According to PBE, ZnSiN2 in P21/c has a bulk modulus B of 171 GPa. According to MACE-MPA-0 (machine-learned potential), SnPbGeSiO8 in Pmmm has a bulk modulus B of 180 GPa.